First-principles data

HSE06 ΔSCF on r2SCAN+rVV10 geometries predicts that a C atom (in C2H8AlHfO3; bonded to 3 H and Al; one of 2 alike) of the adsorbed product of the step Hf-O-H* + AlMe3 → Hf-O-AlMe2* + CH4 (earlier: HfCl4 binds at O-H and loses Cl as HCl, then H2O replaces the grafted group's Cl with OH, releasing HCl (three times)) on α-cristobalite SiO2(101) with 4.9 single silanols per nm² (coverage 0.61 per nm²) (remark: its lab check passed, but had no case like this; the product may have lower forms) has a C 1s BE (vs. E_vac of the adsorbate-free surface, one-point calibration to experiment) of 289.04 eV.